[r²SCAN + T-matrix and Boltzmann transport] 4H-SiC (space group P63mc), Bi on Si's site, 4H polytype, hexagonal (h) Si site, charge +1, no free-carrier scattering, averaged over directions (remark: this method missed its lab check on dopants that give free carriers; the defect's scattering is probably a little low; rough, as it's largely extrapolated to long waves): lattice thermal conductivity at 300 K (1e21 defects/cm³) = 37.6 W/(m K)